First-principles data

HSE06 run on PdAg2F5 in C2/m (remark: doubtful: the k-mesh, or the interpolation on it, may be too coarse) finished: density of states within about 0.2 eV of the Fermi level = 0.029 states/eV per atom
LC-ωPBE run on LuScCu2O2Se2 in P4mm, no. 99 finished: calculated smallest direct gap = 7.061 eV
r²SCAN run on K3Ag2AuAs2 (potassium silver gold arsenide) in C2/m, no. 12, +2.4% equibiaxial strain in (001) finished: hole mass (harmonic mean over directions) = 0.611 m_e, energy relative to the unstrained cell = 3.928 meV/atom, mean in-plane stress, positive in tension = 0.925 GPa
PBEsol run on InBiS2 (indium bismuth sulfide) in R-3m, no. 166 finished: volume = 25.1 Å³/atom
PBEsol run on Ca2MnO4 (calcium manganese oxide) in I4/mmm, no. 139 (remark: not the ground state) finished: formation energy = -2.58 eV/atom
mBEEF run on YAlTa2O8 (yttrium aluminum tantalum oxide) in I-4, no. 82 finished: hole mass (harmonic mean over directions) = 1.933 m_e
HSE06 run on Co4PtSi5 (cobalt platinum silicide) in P4/m, no. 83 (remark: doubtful) finished: formation energy = -0.23 eV/atom
r²SCAN run on Y4SeO2 in R-3m finished: elastic constant C33 = 162.2 GPa, elastic constant C44 = 53.59 GPa, Poisson's ratio (Hill average) = 0.254, longitudinal speed of sound in a polycrystal = 5.409 km/s, transverse speed of sound in a polycrystal = 3.107 km/s, elastic Debye temperature = 381.1 K
r²SCAN run on TlScF6 (thallium scandium fluoride) in R-3, no. 148 finished: formation energy = -3.11 eV/atom
PBEsol run on Fe3PtPdNi7 in Fmmm, Fmmm order with 80% unlike pairs finished: volume = 11.5 Å³/atom
vdW-DF-cx run on intermetallic LiAg3 in Pm-3m, no. 221 finished: Poisson's ratio (Hill average) = 0.343, longitudinal speed of sound in a polycrystal = 3.816 km/s, transverse speed of sound in a polycrystal = 1.866 km/s, elastic Debye temperature = 246.2 K
MS1 run on SiH8 in I-4m2, no. 119, 2 GPa (remark: doubtful) finished: electron effective mass = 0.72 m_e
BEEF-vdW run on ZrTiNi2Ge4 in P4mm finished: volume = 15.7 Å³/atom
HISS run on SrLaRu2Ge2 (strontium lanthanum ruthenium germanide) in P4mm, no. 99, shear strain of +6.75% between the [100] and [001] directions finished: calculated band gap = 0.00 eV
PET-OMat-S (machine-learned potential) run on Ca2Cu3AlGa4 in P-4m2 finished: volume = 18.4 Å³/atom
MACE-MPA-0 (machine-learned potential) run on SrV2MoO8 (strontium vanadium molybdenum oxide) in C2/m, no. 12 finished: volume = 15.8 Å³/atom
r²SCAN run on ScGaNb2O8 in P-1, +4.5% biaxial strain in the (010) plane, other dimensions held finished: mean distance to the nearest neighbour = 1.975 Å, shortest distance from Ga to its first shell of neighbours = 2.025 Å, longest distance from Ga to its first shell of neighbours = 2.166 Å
r²SCAN run on Ba2CaRu3O9 in R-3m finished: formation energy = -1.99 eV/atom
MACE-MPA-0 (machine-learned potential) run on Zr2NiPd in Pmc21 finished: volume = 18.1 Å³/atom
PET-OMat-S (machine-learned potential) run on intermetallic La3RuIn in Fmmm, no. 69 finished: lowest optical phonon at the zone centre (negative if imaginary) = 36.48 cm⁻¹
r²SCAN run on NaAg2InCl6 (sodium silver indium chloride) in R3, no. 146 finished: bulk modulus = 34 GPa
r²SCAN run on Mo3Ru3AgAl in Pmm2 finished: volume = 14.9 Å³/atom
PET-OMat-S (machine-learned potential) run on Ti3FeCu in Fmmm finished: lowest optical phonon at the zone centre (negative if imaginary) = 74.51 cm⁻¹
LDA run on TiMnIrGe (titanium manganese iridium germanide) in F-43m, no. 216 (remark: doubtful: the gap is so narrow that the bands may be crossed or inverted) finished: calculated band gap = 0.02 eV